We ran rVV10 on ordered Hf0.5Zr0.5SeTe [C2/m] ((100) in-plane biaxial strain of -2.4%, no out-of-plane cell relaxation) (remark: without LO-TO splitting) and found that its highest zone-center phonon frequency is 225 cm⁻¹. When NaAlH4 (I41/a) is measured, the formation enthalpy is -115.5 kJ/mol (298 K). When sodium aluminum hydride [Cmcm] is calculated with r2SCAN+D3(BJ), the formation energy is -0.20 eV per atom. When Ni5Pt [P-6m2] (-0.75% (0001) biaxial strain) is calculated with MS-B86bl, the density of states within about 0.2 eV of the Fermi level is 1.105 states/eV per atom, the spin polarisation near the Fermi level is -69.11 %, the largest spin moment on one atom is 0.861 μB, the energy relative to the unstrained cell is -0.842 meV/atom and the mean in-plane stress, positive in tension is -1.832 GPa. When Mg2SnSiN4 [I-42m] (-4.5% uniaxial strain along [100]) is calculated with HSE06+BSE, the refractive index at 589 nm with excitons is 2.322. We ran SCAN+rVV10 on ordered In0.6Al0.4As [R3m] (under 4 GPa) and found that its calculated band gap is 0.88 eV. When SrPdTe [F-43m] (on the lattice of CaPdTe) is calculated with PET-OMat-S (machine-learned potential), the lowest optical phonon at the zone centre (negative if imaginary) is 101.5 cm⁻¹. We ran DFT (PBEsol) on Cu7Ge [Fm-3m] and found that its density of states within about 0.2 eV of the Fermi level is 0.276 states/eV per atom. We ran DFT (r2SCAN) on CdCu6Si [P-6m2] and found that its resistivity at 300 K is 9.4 μΩ cm.